First-principles data

When the gas-phase dissociation Sn(OH)(dmap)⁻ (rearranged) → Sn(OH) + dmap⁻ (dmap: 1-dimethylamino-2-propoxo) is calculated with ωB97M-V//ωB97X-D3(BJ) (remark: not checked against measurements; the ion is at best metastable; a dipole-bound anion wouldn't show in this basis), the dissociation energy at 0 K is 2.36 eV. When the gas-phase dissociation ZnMe(OCH2CF3)⁺ → Zn(OCH2CF3) + CH3⁺ is calculated with ωB97M-V//ωB97X-D3(BJ) (remark: not checked against measurements), the dissociation energy at 0 K is 3.36 eV. We ran ωB97M-V//ωB97X-D3(BJ) on the gas-phase dissociation BCl(NEtMe)⁻ → BCl + NEtMe⁻ (remark: not checked against measurements) and found that its dissociation energy at 0 K is 3.61 eV. We ran ωB97M-V//ωB97X-D3(BJ) on the gas-phase dissociation Sc(OH)⁺ → Sc + OH⁺ (remark: not checked against measurements; unsure, as CCSD(T) disagrees) and found that its dissociation energy at 0 K is 11.64 eV.